AuInSn2 (P-6m2)
functional: DFT (r2SCAN)
formation enthalpy: -0.02 eV atom⁻¹

InAlO3 (C2/m)
functional: MACE-MPA-0 (machine-learned potential)
formation enthalpy: -2.42 eV atom⁻¹

CrFe<sub>2</sub>B<sub>3</sub> (Amm2, #38)
functional: MACE-MPA-0 (machine-learned potential)
formation enthalpy: -0.40 eV atom⁻¹

Li2NbBiO6 (R3)
functional: DFT (r2SCAN)
remark: doubtful: it includes the strain energy of another functional's geometry
formation enthalpy: -1.96 eV atom⁻¹

Pb<sub>2</sub>SeTe (R-3m, #166)
functional: DFT (LDA)
remark: doubtful: it includes the strain energy of another functional's geometry
formation enthalpy: -0.40 eV atom⁻¹

CaMgF<sub>2</sub>I<sub>2</sub> (R-3m, #166)
functional: PET-MAD-S 1.6+D3(BJ) (machine-learned potential)
formation enthalpy: -2.15 eV atom⁻¹

CdMnO<sub>2</sub> (P3m1, #156)
functional: DFT (LDA)
remark: doubtful: it includes the strain energy of another functional's geometry
formation enthalpy: -1.24 eV atom⁻¹

Sr<sub>2</sub>Hg<sub>2</sub>CTe (P-6, #174)
functional: DFT-PBE
formation enthalpy: -0.05 eV atom⁻¹

CsInSn<sub>2</sub>O<sub>6</sub> (P4/mmm, #123)
functional: DFT (r2SCAN)
remark: doubtful: it includes the strain energy of another functional's geometry
formation enthalpy: -1.54 eV atom⁻¹

ZrMoRu<sub>2</sub>N<sub>2</sub> (P4mm, #99)
functional: MACE-MPA-0 (machine-learned potential)
formation enthalpy: 0.18 eV atom⁻¹

Sr<sub>2</sub>ZrTiO<sub>6</sub> (I4/m, #87)
functional: DFT-PBE
remark: doubtful: it includes the strain energy of another functional's geometry
formation enthalpy: -3.19 eV atom⁻¹

Ti<sub>5</sub>C<sub>2</sub>N<sub>3</sub> (R-3m, #166)
functional: DFT-PBEsol
formation enthalpy: -1.56 eV atom⁻¹

NiBrCl (Cc)
functional: DFT (LDA)
formation enthalpy: -0.63 eV atom⁻¹

CoCuAl<sub>2</sub> (P4/mmm, #123)
functional: DFT (r2SCAN)
remark: doubtful: it includes the strain energy of another functional's geometry
formation enthalpy: -0.42 eV atom⁻¹

Al<sub>2</sub>InGaO<sub>6</sub> (P-6m2, #187)
functional: SCAN
remark: doubtful: it includes the strain energy of another functional's geometry
formation enthalpy: -2.29 eV atom⁻¹

In2GaP2Bi (P3m1)
functional: DFT-PBEsol
formation enthalpy: -0.10 eV atom⁻¹